We ran PBEsol ΔSCF on r²SCAN geometries on an In-on-Zn antisite in monoclinic ZnGaInO₄ (P2/m) (Ga and Zn ordered in rows, charge +1, atom: O with 2 Ga at 1.94 to 1.95 Å, 1 Zn at 2.07 Å and 1 In at 2.25 Å, 2.2 Å from the defect) (remark: such values missed their lab check) and found that its O 1s binding energy shift with respect to the corresponding site in the pristine bulk is 0.77 eV and its O 1s core-level shift with respect to the site-averaged pristine bulk value is 1.03 eV. When an O atom (bonded to C and Si, and to Si of the surface; O-C 1.43 Å, O-Si 1.85 Å, O-surface Si 1.87 Å) of intact adsorbed Si(nPr)(OMe)3 on dehydrated amorphous SiO₂ with strained, exposed Si sites and 1.4 free OH/nm² (0.69 nm⁻² coverage) is calculated with HSE06 ΔSCF on r²SCAN+rVV10 geometries (remark: not checked against measurements; one small patch, and a learned potential made the glass; the surface is metastable, as it has a lower form), the core-level O 1s binding-energy shift (relative to O bonded to C and Si in gaseous Si(nPr)(OMe)3) is 1.26 eV.